Calculated properties

With r²SCAN, we obtain for KSrZrNbO6 (space group P4/nmm) (+2.25% biaxial strain in the (001) plane, other dimensions held) an energy relative to the unstrained cell of 17.42 meV/atom and a mean in-plane stress, positive in tension of 8.874 GPa. Calculations on SnSi5C6 (space group P3m1) (-2.4% biaxial strain in the (0001) plane) with PBE+D3 (remark: doubtful: it includes the strain energy of another functional's geometry) yield an energy relative to the unstrained cell of 19.10 meV/atom. Calculations on ilmenite nickel(II) titanate (space group R-3) (+2.4% uniaxial strain along [1-100]) with rigid-ion Morse (force field) yield an energy relative to the unstrained cell of 4.625 meV/atom and a uniaxial stress, positive in tension of 5.848 GPa. With GGA-PBEsol, we obtain for SnSiGe2 (space group Pm) (+1% uniaxial strain along [001]) an energy relative to the unstrained cell of 0.861 meV/atom and a uniaxial stress, positive in tension of 1.207 GPa. With GFN1-xTB (tight binding), we obtain for BiTe (space group P-3m1) (-1% biaxial strain in the (0001) plane) an energy relative to the unstrained cell of 0.985 meV/atom and a mean in-plane stress, positive in tension of -0.506 GPa. With PET-OMat-S+D3(BJ) (machine-learned potential), we obtain for bismuth(III) telluride (space group R-3m) (-0.75% biaxial strain in the (0001) plane) an energy relative to the unstrained cell of 0.532 meV/atom and a mean in-plane stress, positive in tension of -0.347 GPa. Calculations on Ge2BiSbTe5 (space group R3m) (+0.8% biaxial strain in the (0001) plane) with rev-vdW-DF2 yield an energy relative to the unstrained cell of 0.737 meV/atom and a mean in-plane stress, positive in tension of 0.541 GPa. With GFN1-xTB (tight binding), we obtain for Al3P2As (space group P3m1) (+0.75% biaxial strain in the (10-10) plane) an energy relative to the unstrained cell of 0.972 meV/atom and a mean in-plane stress, positive in tension of 0.954 GPa. With DFT-LDA, we obtain for cubic SrTiO3 (space group Pm-3m) (-2% uniaxial strain along [001]) an energy relative to the unstrained cell of 5.232 meV/atom and a uniaxial stress, positive in tension of -7.373 GPa. Calculations on Zn4SSe2Te (space group Pmm2) (+2% uniaxial strain along [100]) with Stillinger-Weber (force field) yield an energy relative to the unstrained cell of 2.921 meV/atom and a uniaxial stress, positive in tension of 1.984 GPa. With MACE-MPA-0 (machine-learned potential), we obtain for SbP4TaO10 (space group Pc) (-0.5% biaxial strain in the (010) plane) an energy relative to the unstrained cell of 0.161 meV/atom and a mean in-plane stress, positive in tension of -0.322 GPa. Calculations on L21 NbFe2Al (+1.5% biaxial strain in the (001) plane, other dimensions held) with GGA-PBEsol yield an energy relative to the unstrained cell of 8.647 meV/atom and a mean in-plane stress, positive in tension of 7.683 GPa. With PET-OMAD-S (machine-learned potential), we obtain for CaGaN (space group P4/nmm) (+1.6% biaxial strain in the (001) plane) an energy relative to the unstrained cell of 3.991 meV/atom and a mean in-plane stress, positive in tension of 2.498 GPa. With SevenNet-l3i5+D3(BJ) (machine-learned potential), we obtain for W4SeS7 (space group R3m) (+0.5% biaxial strain in the (0001) plane) an energy relative to the unstrained cell of 0.739 meV/atom and a mean in-plane stress, positive in tension of 1.326 GPa. Calculations on Pb4S3Se (space group Pmmm) (-1.2% biaxial strain in the (001) plane) with GGA-PBEsol yield an energy relative to the unstrained cell of 2.714 meV/atom and a mean in-plane stress, positive in tension of -1.356 GPa. Calculations on Sn2CSi5 (space group Cmm2) (-2.25% uniaxial strain along [010], other dimensions held) with revPBE+D3(BJ) yield an energy relative to the unstrained cell of 5.167 meV/atom and a uniaxial stress, positive in tension of -3.677 GPa. With GGA-PBE, we obtain for HgZnSeTe (space group R3m) (+1.2% biaxial strain in the (0001) plane) an energy relative to the unstrained cell of 2.159 meV/atom and a mean in-plane stress, positive in tension of 0.949 GPa. Calculations on Sn2GeSe3 (space group P-3m1) (+4.5% shear strain between [11-20] and [0001]) with RPBE yield an energy relative to the unstrained cell of 7.394 meV/atom and a shear stress of 1.871 GPa. Calculations on delafossite LaCuO2 (space group R-3m) (-0.75% biaxial strain in the (0001) plane) with GGA-PBE yield an energy relative to the unstrained cell of 1.072 meV/atom and a mean in-plane stress, positive in tension of -1.245 GPa. With MACE-MPA-0 (machine-learned potential), we obtain for Ga2AlN3 (space group Cm) (-1.5% biaxial strain in the (001) plane) an energy relative to the unstrained cell of 5.278 meV/atom and a mean in-plane stress, positive in tension of -5.061 GPa. With MACE-MPA-0 (machine-learned potential), we obtain for Pd6GeSi2 (space group P-6) (-1.5% biaxial strain in the (0001) plane) an energy relative to the unstrained cell of 2.916 meV/atom and a mean in-plane stress, positive in tension of -2.172 GPa. With PET-OMat-S (machine-learned potential), we obtain for Cd3Hg2Se5 (space group I-4m2) (-3.6% biaxial strain in the (110) plane, other dimensions held) an energy relative to the unstrained cell of 24.73 meV/atom and a mean in-plane stress, positive in tension of -3.941 GPa. With PET-OMat-S (machine-learned potential), we obtain for PdNi2 (space group C2/c) (+1.6% biaxial strain in the (010) plane) an energy relative to the unstrained cell of 6.347 meV/atom and a mean in-plane stress, positive in tension of 5.016 GPa. Calculations on gamma-Y2Si2O7 (space group P21/c) (-2.25% biaxial strain in the (001) plane, other dimensions held) with PET-OMat-S (machine-learned potential) yield an energy relative to the unstrained cell of 13.69 meV/atom and a mean in-plane stress, positive in tension of -7.760 GPa.